M05 predicts that S substituting for O (next to 2 Si) in Bi2Si3O9 [P63/m] (1 in 18) has a calculated largest energy gap near the Fermi level of 5.691 eV and a calculated energy separation between the highest filled and lowest empty states of 5.691 eV.
PET-OMat-S (machine-learned potential) gives tin-site aluminum (Al(Sn)) (site 3 of 3) in As6 Bi2 Sn3 [Cm] (1 in 9) a substitutional energy of 0.1 eV.
r2SCAN meta-GGA gives ruthenium-site manganese (Mn(Ru)) in Cr1 Ru1 Ta2 [Fm-3m] (1 in 8) a substitutional energy of 0.8 eV.
r²SCAN+rVV10 predicts that aluminum-site cadmium (Cd(Al)) (next to 6 Al and 6 W) in Al1 C3 Ti2 W2 [P-6m2] (12.5% Cd) (remark: doubtful: the cells may differ in a second way, such as a distortion that only some of them made, so their differences needn't come from the stated change) has a DOS near EF (about ±0.4 eV) of 0.436 states/eV per atom.
SOGGA11 predicts that Sb substituting for Mo (site 2 of 2) in β-MgMoO4 [C2/m] (1 in 4) has a total magnetization of the cell of 1 μ_B and a max. atomic spin moment ms of 0.222 μ_B.
DFT (PBEsol) predicts that Cd substituting for Fe in MgFeC2O6 [R-3] (1 in 4) has a DOS near EF (about ±0.4 eV) of 0.273 states/eV per atom, a spin polarisation in the vicinity of the Fermi level of -100 %, a total magnetization of the cell of 12 μ_B and a max. atomic spin moment ms of 3.499 μ_B.
LDA+SOC gives aluminum-site germanium (Ge(Al)) (next to 2 Al, 8 Cu and 2 Ti) in Al2 Cu4 Ni1 Ti1 [Pmmm] (under +1% of biaxial strain in the (010) plane ({100} on the underlying tetragonal axes), 25% Ge) a DOS near EF (about ±0.4 eV) of 0.573 states/eV per atom.
HSE06 hybrid DFT predicts that arsenic-site germanium (Ge(As)) (9-fold site) in As4 Rh6 Sr1 [P-6m2] (1 in 12) has a substitutional energy of -0.3 eV.
rev-vdW-DF2 gives Ca1 Ge1 P1 Rh2 [I4mm] a DOS near EF (about ±0.4 eV) of 0.503 states/eV per atom.
r2SCAN meta-GGA gives yttrium-site calcium (Ca(Y)) in thortveitite-type Y2Si2O7 (1 in 6) a total magnetization of the cell of 1 μ_B and a max. atomic spin moment ms of 0.247 μ_B.
TM predicts that a neutral Ar interstitial in Hf12TiAl3 [P4/mmm] (32-atom cell, from the pure elements) (remark: doubtful: it includes the strain energy of another functional's geometry) has a ΔEf of 6.3 eV.
MACE-MPA-0 (machine-learned potential) predicts that a (11-20)-oriented Ga2 Ni1 Rh3 surface [P-3m1] (6.3 Å film) has a surface formation energy of 1.6 J m⁻².
rev-vdW-DF2 predicts that a two-dimensional crystal of ordered SnS1.5Te0.5 [C2/m] (2 layers) has an ionisation energy of 6.1 eV.
AM05 gives Ir substituting for Be in BeTe [F-43m] (1 in 27) (remark: doubtful: the moment doesn't fit the electron count, so bands are partly filled on this k-mesh) a total magnetization of the cell of 1.248 μ_B and a max. atomic spin moment ms of 0.567 μ_B.
DFT-LDA gives P substituting for C (next to 3 Si and 1 W) in WSi5C6 [P2] (1 in 12) a DOS near EF (about ±0.4 eV) of 0.329 states/eV per atom.
HSE03+SOC gives the (010) surface of Cs2PbZn2S4 [C2/m] (4.0 Å film) a calculated Eg (direct) of 2.711 eV.